Formula & Space group & Case & Method & Result \\
\hline
MgY2Rh2 & Immm & at 6 GPa & LDA (VWN) & near-Fermi-level density of states (DOS, window half-width ≈ 0.2 eV) 0.519 states/eV per atom \\
ordered ScSe$_{0.5}$S$_{0.5}$ & P6$_{3}$/mmc, hexagonal & - & LDA & near-Fermi-level density of states (DOS, window half-width ≈ 0.2 eV) 0.348 states/eV per atom \\
TiCuZn & P4mm, tetragonal & in the unit cell of TiRhZn & AM05 & near-Fermi-level density of states (DOS, window half-width ≈ 0.2 eV) 0.924 states/eV per atom; spin polarization ratio near the Fermi energy -0.69 %; highest spin moment of any atom 0.410 Bohr magnetons \\
ZrPt & Pmma & on the lattice of TiPt & HSE06 & near-Fermi-level density of states (DOS, window half-width ≈ 0.2 eV) 0.505 states/eV per atom; Fermi velocity averaged over the Fermi surface 6.194 10⁵ m/s \\
AgZnGaAl2 & I4mm & - & PBEsol & near-Fermi-level density of states (DOS, window half-width ≈ 0.2 eV) 0.261 states/eV per atom; direction-averaged ω$_{p}$ 6.422 eV; Drude ħω_p (ab-plane component) 7.361 eV; intraband plasma energy for polarisation parallel to the c axis 3.918 eV; ⟨ρλ⟩ (orientational average) 13.02 10⁻¹⁶ Ω m²; resistivity–mean free path product in the basal plane 9.992 10⁻¹⁶ Ω m² \\
LaNiAl$_{4}$Ge$_{2}$ & R$\bar{3}$m, rhombohedral & +1% isotropic strain within the (0001) plane & r2SCAN+rVV10 & near-Fermi-level density of states (DOS, window half-width ≈ 0.2 eV) 0.206 states/eV per atom; total energy per atom referenced to zero strain 2.405 meV/atom; mean in-plane stress σ$_{∥}$ (positive = tensile) 1.945 GPa \\
Sc3ZnAl2 & P4/mmm & -3% biaxial strain in the (110) plane & SCAN+rVV10 & near-Fermi-level density of states (DOS, window half-width ≈ 0.2 eV) 0.510 states/eV per atom; total energy per atom referenced to zero strain 26.71 meV/atom; mean in-plane stress σ$_{∥}$ (positive = tensile) -7.033 GPa \\
Ti$_{3}$S$_{4}$Se$_{2}$ & P3m1, trigonal & - & rev-vdW-DF2 & near-Fermi-level density of states (DOS, window half-width ≈ 0.2 eV) 0.234 states/eV per atom \\
TiOs$_{2}$Sn & Fm$\bar{3}$m, cubic & - & WC & near-Fermi-level density of states (DOS, window half-width ≈ 0.2 eV) 0.058 states/eV per atom \\
VCo$_{2}$Zn & P4/mmm, tetragonal & sheared by +1.5% between the [110] and [001] axes & PBEsol & near-Fermi-level density of states (DOS, window half-width ≈ 0.2 eV) 1.227 states/eV per atom; Fermi velocity averaged over the Fermi surface 1.619 10⁵ m/s; total energy per atom referenced to zero strain 0.694 meV/atom; τ 1.333 GPa \\
RhNiCu$_{2}$ & Fm$\bar{3}$m, cubic & - & LDA (VWN) & near-Fermi-level density of states (DOS, window half-width ≈ 0.2 eV) 1.466 states/eV per atom; Fermi velocity averaged over the Fermi surface 1.690 10⁵ m/s; spin polarization ratio near the Fermi energy -58.59 %; highest spin moment of any atom 0.575 Bohr magnetons \\
Ta$_{2}$W$_{3}$IrAl$_{2}$ & P4mm, tetragonal & - & BLYP & near-Fermi-level density of states (DOS, window half-width ≈ 0.2 eV) 0.637 states/eV per atom \\
Cu$_{2}$HgSnSe$_{2}$Te$_{2}$ & Fmm2, orthorhombic & - & AM05 & near-Fermi-level density of states (DOS, window half-width ≈ 0.2 eV) 0.106 states/eV per atom \\
Ba$_{2}$Cd$_{3}$Ag & R$\bar{3}$m, rhombohedral & - & HSE06 & near-Fermi-level density of states (DOS, window half-width ≈ 0.2 eV) 0.746 states/eV per atom \\
TaRuCoZn & F$\bar{4}$3m, cubic & - & r²SCAN & near-Fermi-level density of states (DOS, window half-width ≈ 0.2 eV) 0.129 states/eV per atom; direction-averaged ω$_{p}$ 1.523 eV; ⟨ρλ⟩ (orientational average) 78.84 10⁻¹⁶ Ω m² \\
VTa$_{2}$Mo & P4/mmm, tetragonal & - & r²SCAN & near-Fermi-level density of states (DOS, window half-width ≈ 0.2 eV) 1.198 states/eV per atom; Fermi velocity averaged over the Fermi surface 4.677 10⁵ m/s; direction-averaged ω$_{p}$ 7.407 eV; Drude ħω_p (ab-plane component) 7.411 eV; intraband plasma energy for polarisation parallel to the c axis 7.398 eV; ⟨ρλ⟩ (orientational average) 5.192 10⁻¹⁶ Ω m² \\